DFT results

strained cells' stresses (r²SCAN+rVV10) run on Sb2TeS2 (space group R3m), temperature: 900, bands: hse06, carriers: holes, doping: 19 finished: longitudinal elastic constant supplied to AMSET = 64 GPa
r²SCAN run on tetragonal AcPaO4 (space group #141) finished: ρ = 9.79 g/cm^3, energy relative to the most stable decomposition products = 56 meV atom⁻¹, cohesive energy (E_coh) = 7.43 eV/atom